compound & symmetry & theory & result \\
\hline
NiIn2GeO6 & P21/c & r2SCAN+U with the gap of HSE06, with independent particles & 248 nm k value of the film 0.31; film refractive index at 248 nm 2.39 \\
hexagonal NV$_{2}$ & - & anisotropic Eliashberg theory in r2SCAN & anisotropic Migdal–Eliashberg critical temperature T$_{c}$ (r²SCAN, SOC-corrected where applicable) 1.3 K \\